First-principles data

[r2SCAN meta-GGA] tetragonal Au2Nb5 [I4/mmm]: states at the Fermi level = 0.92 per eV per atom